Computed values

1. (C_O + F) near the a-SiO<sub>2</sub>/a-InGaZnO<sub>4</sub> interface (model 2), within non-crystalline InGaZnO<sub>4</sub>, 2.0 Å from interface no. 1: HISS (remark: one site in one model; one charge is only metastable; the glass itself may hold the carrier; includes a wider rearrangement of the stack; the same calculation in HSE06 missed its lab check) ε(+3/+2) − E<sub>VBM</sub>, a-InGaZnO<sub>4</sub> 4.04 eV
2. V_O with 2 added H near the a-HfO<sub>2</sub>/a-InGaZnO<sub>4</sub> interface, within non-crystalline HfO<sub>2</sub>, 0.0 Å from interface no. 1: HISS (remark: one site in one model; one charge is only metastable; the passivant doesn't stay bonded at the defect; the defect moves or rebonds away from this site; includes a wider rearrangement of the stack; its depth differs with its charge; the same calculation in HSE06 missed its lab check) ε(+4/+3) − E<sub>VBM</sub>, a-InGaZnO<sub>4</sub> 4.63 eV
3. V_O–N complex near the a-Al<sub>2</sub>O<sub>3</sub>/a-InGaZnO<sub>4</sub> interface, within non-crystalline Al<sub>2</sub>O<sub>3</sub>, 0.4 Å from interface no. 2: r²SCAN (remark: one site in one model; a metastable level in HSE06; the same calculation in HSE06 missed its lab check) ε(0/-1) − E<sub>VBM</sub>, a-InGaZnO<sub>4</sub> 0.95 eV